First-principles data

With PBEsol + dilute-defect thermodynamics, we obtain for NbSi2 (space group P6222) (0.2 at.% excess Nb) (remark: the same calculation in r2SCAN missed its lab check on diffusion in compounds; a lower path may exist) an effective activation energy at 300 °C of diffusion by the Nb vacancy, formation plus migration (along c) of 9.51 eV, an effective activation energy at 300 °C of diffusion by the Si antisite-vacancy pair, formation plus migration (along c) of 15.16 eV and an effective activation energy at 300 °C of diffusion by the divacancy, formation plus migration (along c) of 8.28 eV.